optB88-vdW run on ordered Na2InP0.5Sb0.5 [No. 38], on the lattice of Na4Ag2PSb finished: DOS within ~0.2 eV of EF = 0.501 states/eV per atom
r2SCAN run on MgRuCoSi [No. 216], on the lattice of MgRuRhSi finished: DOS within ~0.2 eV of EF = 0.422 states/eV per atom, average Fermi velocity = 5.613 10⁵ m/s, maximum spin magnetic moment on a single atom = 0.000 μB, direction-averaged Drude plasma frequency = 5.484 eV, bulk resistivity × MFP, directional mean = 10.88 10⁻¹⁶ Ω m²